DFT results

LAK on r²SCAN geometries run on non-crystalline InGaZnO4, O atom (neighbours Ga at 1.81 Å (which has 4 O), In at 2.16 Å (6 O), In at 2.26 Å (6 O); 3.22 Å from the defect) at an O vacancy with one H 3.5 Å away (charge 0; as H on metal; the missing O was bonded to 1 In, 1 Ga and 2 Zn; the metals nearest to the vacant site are Zn at 1.6 Å, Ga at 2.1 Å, Zn at 2.2 Å, Zn at 2.2 Å and Zn at 3.6 Å) (remark: not checked against measurements; a learned potential made the glass; this form is never the stable one in HSE06) finished: isotropic ¹⁷O hyperfine coupling = -16.2 MHz, principal ¹⁷O hyperfine value (smallest in size) = -6.0 MHz, principal ¹⁷O hyperfine value (middle in size) = -6.3 MHz, principal ¹⁷O hyperfine value (largest in size) = -36.4 MHz